Computed values

When CaPb4Se5 (#139) (temperature: 600, bands: hse06, carriers: holes, doping: 19) is calculated with AMSET without the carriers' screening of phonons (r²SCAN's bands fitted to HSE06's, with spin-orbit coupling), the hole mobility at 600 K (AMSET) is 63 cm²/Vs, the hole mobility μ_h at 600 K along the second-highest-mobility axis (AMSET) is 89 cm²/Vs, the relative contribution of polar optical phonons to hole scattering in the pure crystal at 600 K is 97 %, the polar optical phonon scattering rate of holes in the pure crystal at 600 K is 129.3 per ps, the hole mobility at p = 10¹⁹ cm⁻³ and 600 K (AMSET) is 59 cm²/Vs and the AMSET-predicted p-type electrical conductivity at a carrier density of 10¹⁹ cm⁻³ and T = 600 K is 95 S/cm. When ordered Mg0.2Cd0.8Te (#119) is calculated with AMSET without the carriers' screening of phonons (r²SCAN's bands fitted to HSE06's, with spin-orbit coupling), the hole mobility at 600 K (AMSET) is 16 cm²/Vs, the p-type PF_max (AMSET, 600 K) is 7.6 μW/(cm K²), the S (AMSET, p = 10¹⁹ cm⁻³, T = 600 K) is 378 μV/K, the figure of merit zT at 600 K and optimal hole doping, using an assumed value of κ_l is 0.36, the hole mobility μ_h at 600 K along the second-highest-mobility axis (AMSET) is 18 cm²/Vs and the polar optical phonon scattering rate of holes in the pure crystal at 600 K is 148.7 per ps. When Cu3Au3Nb2Se8 (#160) (temperature: 600, bands: hse06, carriers: holes, doping: 19) is calculated with AMSET without the carriers' screening of phonons (r²SCAN's bands fitted to HSE06's, with spin-orbit coupling), the hole mobility at 600 K (AMSET) is 47 cm²/Vs, the hole mobility μ_h at 600 K along the second-highest-mobility axis (AMSET) is 51 cm²/Vs, the relative contribution of polar optical phonons to hole scattering in the pure crystal at 600 K is 89 %, the polar optical phonon scattering rate of holes in the pure crystal at 600 K is 40.9 per ps, the hole mobility at p = 10¹⁹ cm⁻³ and 600 K (AMSET) is 28 cm²/Vs and the AMSET-predicted p-type electrical conductivity at a carrier density of 10¹⁹ cm⁻³ and T = 600 K is 45 S/cm. When LiCuAsP3 (#2) (temperature: 600, bands: hse06, carriers: holes, doping: 19) is calculated with AMSET without the carriers' screening of phonons (r²SCAN's bands fitted to HSE06's, with spin-orbit coupling), the hole mobility at 600 K (AMSET) is 65 cm²/Vs, the hole mobility μ_h at 600 K along the second-highest-mobility axis (AMSET) is 61 cm²/Vs, the relative contribution of polar optical phonons to hole scattering in the pure crystal at 600 K is 84 %, the polar optical phonon scattering rate of holes in the pure crystal at 600 K is 26.2 per ps, the hole mobility at p = 10¹⁹ cm⁻³ and 600 K (AMSET) is 45 cm²/Vs and the AMSET-predicted p-type electrical conductivity at a carrier density of 10¹⁹ cm⁻³ and T = 600 K is 72 S/cm. When Cd4BeSe5 (I-4) is calculated with AMSET without the carriers' screening of phonons (r²SCAN's bands fitted to HSE06's, with spin-orbit coupling), the hole mobility at 600 K (AMSET) is 11 cm²/Vs, the p-type PF_max (AMSET, 600 K) is 8.7 μW/(cm K²), the S (AMSET, p = 10¹⁹ cm⁻³, T = 600 K) is 417 μV/K, the figure of merit zT at 600 K and optimal hole doping, using an assumed value of κ_l is 0.39, the hole mobility μ_h at 600 K along the second-highest-mobility axis (AMSET) is 11 cm²/Vs and the polar optical phonon scattering rate of holes in the pure crystal at 600 K is 182.4 per ps. When Cd2NiO4 (P4122) (temperature: 600, carriers: holes, doping: 19) is calculated with AMSET, without screening, in r²SCAN+U with spin-orbit coupling, the hole mobility at 600 K (AMSET) is 1 cm²/Vs, the S (AMSET, p = 10¹⁹ cm⁻³, T = 600 K) is 624 μV/K and the p-type PF_max (AMSET, 600 K) is 6.7 μW/(cm K²). We ran AMSET without the carriers' screening of phonons (r²SCAN's bands fitted to HSE06's, with spin-orbit coupling) on LiHfPdIn (F-43m) (temperature: 600, bands: hse06, carriers: holes, doping: 19) and found that its hole mobility at 600 K (AMSET) is 67 cm²/Vs, its hole mobility μ_h at 600 K along the second-highest-mobility axis (AMSET) is 67 cm²/Vs, its relative contribution of polar optical phonons to hole scattering in the pure crystal at 600 K is 93 %, its polar optical phonon scattering rate of holes in the pure crystal at 600 K is 45.5 per ps, its hole mobility at p = 10¹⁹ cm⁻³ and 600 K (AMSET) is 58 cm²/Vs and its AMSET-predicted p-type electrical conductivity at a carrier density of 10¹⁹ cm⁻³ and T = 600 K is 94 S/cm. We ran AMSET without the carriers' screening of phonons (r²SCAN's bands fitted to HSE06's, with spin-orbit coupling) on CdI (P63/mmc) (temperature: 600, bands: hse06, carriers: holes, doping: 19) and found that its hole mobility at 600 K (AMSET) is 5 cm²/Vs, its hole mobility μ_h at 600 K along the second-highest-mobility axis (AMSET) is 1 cm²/Vs, its relative contribution of polar optical phonons to hole scattering in the pure crystal at 600 K is 89 %, its polar optical phonon scattering rate of holes in the pure crystal at 600 K is 426.9 per ps, its hole mobility at p = 10¹⁹ cm⁻³ and 600 K (AMSET) is 5 cm²/Vs and its AMSET-predicted p-type electrical conductivity at a carrier density of 10¹⁹ cm⁻³ and T = 600 K is 8 S/cm.